First-principles data

The band of the O-H stretch of hydrogen-bonded OH bonded to Si (one mode per cell) at the reacting site after the step O-H* + RuCp2 → O-Ru(C5H5)* + CpH on (101)-oriented alpha-cristobalite SiO2 with 4.9 Q3 Si-OH surface sites per nm² (1.6 nm² cell) was studied in rev-vdW-DF2 (remark: not checked against measurements; the product may have lower forms), where its infrared intensity (per cell, field normal to the surface) equals 20 km/mol.
The band of the C-C stretch of CH3 bonded to C (one mode per cell) at the reacting site after the step Hf(NEtMe)4 → Hf(NEtMe)3* + NEtMe* on clean silicon (100) surface with p(2×2) dimer buckling (1.2 nm² cell) was studied in r2SCAN+rVV10 (remark: not checked against measurements; this method's intensities are noisy on Si and Ge, and weak ones by twofold or more; the product may have lower forms), where its infrared intensity (per cell, field normal to the surface) equals 1.5 km/mol.